{"formula": "K2MgSiS4", "sg": "I-42m, #121", "xc": "r2SCAN+D3(BJ)-ATM", "remark": "without LO-TO splitting", "top optical phonon [cm-1]": 516}
{"formula": "Na2ZrO3", "sg": "Cmmm, #65", "xc": "MACE-MPA-0 (machine-learned potential)", "remark": "without LO-TO splitting", "top optical phonon [cm-1]": 545}
{"formula": "Zn8Se5Te3", "sg": "P3m1, #156", "xc": "r²SCAN", "remark": "without LO-TO splitting", "top optical phonon [cm-1]": 239}
{"formula": "Zr2AuZn", "sg": "Pmm2", "xc": "PBEsol", "remark": "without LO-TO splitting", "top optical phonon [cm-1]": 206}